[r2SCAN+U] Fe11Ti(PO4)8 (space group P-1): magnetic moment = 0.00 Bohr magnetons per atom